Calculated properties

PdHg2Zn (Pmm2), +3% biaxial strain in the (001) plane
functional: DFT (PBEsol)
atomic volume: 17.6 Å3/atom

C11b tungsten silicide
functional: optB88-vdW
N(E) within ~0.2 eV of E$_F$: 0.087 states/eV per atom
energy relative to the P6222 phase: -68.68 meV atom⁻¹